DFT results

Calculations on the aluminum-hydrogen pair (Al_La–H_i) in A-type La2O3 (charge 0, spin 1/2, about C1 symmetry, nucleus: La with 7 O at 2.33 to 2.76 Å, 6.75 Å from the atom with the most spin) with HSE06 (remark: this charge is never the stable one; the cell is far too small for this state; the isotropic part lacks core polarization) yield an isotropic HFCC for lanthanum-139 of 21.2 MHz and a ¹³⁹La dipolar hyperfine term A_dip (A∥ = A_iso + 2A_dip) of -0.37 MHz.